Simulation summary

## BST50 [P4/mmm]
PBEsol results
lattice parameter a: 3.935 Å
c-axis lattice parameter: 7.866 Å
calculated density: 5.682 g/cm3
mean nearest-neighbour (NN) spacing: 2.119 Å

## Al1 B3 N3 P1 [P-6m2]
rev-vdW-DF2 results
hole eff. mass (directional harmonic avg.): 0.535 m₀

## Rb2ZnCuCl6 [P-3m1]
PBEsol results
density of states within about 0.2 eV of the Fermi energy: 0.408 states/eV per atom
spin polarization near the Fermi level: -97.43 %
maximum atom-resolved spin moment: 0.504 μ_B

## silica [I4$_{1}$/amd]
rigid-ion Morse (force field) results
remark: doubtful: it relaxed to a cell whose proportions differ from the given one's by over 8%
total-energy difference E − E_P1: 65.36 meV/atom